First-principles data

WAs (P63mc), (10-10) surface, 5.2 Å film by DFT-LDA -> density of states within about 0.4 eV of the Fermi level 0.688 states/eV per atom
C15 Zn$_2$Hf (Fd-3m, No. 227), neutral vacancy on the hafnium sublattice (V$_\text{Hf}$), 24-atom cell by GGA-PBE (remark: doubtful) -> density of states within about 0.4 eV of the Fermi level 0.706 states/eV per atom
Tc2Al (I4/mmm), neutral Al vacancy, 27-atom cell by AM05 -> density of states within about 0.4 eV of the Fermi level 0.523 states/eV per atom
monoclinic MoW$_3$S$_4$Te$_4$ (Pm, No. 6), bromine substitutional on sulfur (Br$_\text{S}$) (site 2 of 4), 1 in 8 by r2SCAN+D3(BJ) -> density of states within about 0.4 eV of the Fermi level 0.263 states/eV per atom